First-principles data

According to SevenNet-0 (machine-learned potential), a neutral O interstitial in GeSi5N8 [Pm] (28-atom cell, from the pure elements) has a formation energy of 1.92 eV. At the DFT (PBE) level, a Mn_{Co} center in tetragonal Co2YB2 [I4/mmm, tetragonal] (1 in 10) (remark: doubtful: it includes the strain energy of another functional's geometry) shows a substitution energy of 0.62 eV. According to DFT (PBE), beta-NiAs2(100) (9.3 Å film) has a surface energy of 1.18 J/m². According to DFT (PBE), orthorhombic Ge2N2O [Cmc2_1, orthorhombic] has a bulk modulus of 80 GPa. According to PBE+D3(BJ), a V_{B}⁰ center in cristobalite-type BPO4 (48-atom cell) has a net spin moment of the cell of 3 μB and a largest spin moment on one atom of 0.488 μB. According to DFT (PBE), tetragonal Ti2CaSrO6 [I-42m, tetragonal] (remark: doubtful: it includes the strain energy of another functional's geometry) has an energy of mixing from SrTiO3 and CaTiO3 in the I4/mcm structure of 6.164 meV/atom. At the r2SCAN meta-GGA level, a 2D sheet of ZrHfS3Te shows an ionization potential of 5.27 eV. At the DFT (PBEsol) level, zinc blende SiGe(110) (11.9 Å film, hydrogen-capped) shows an ionization potential of 4.47 eV.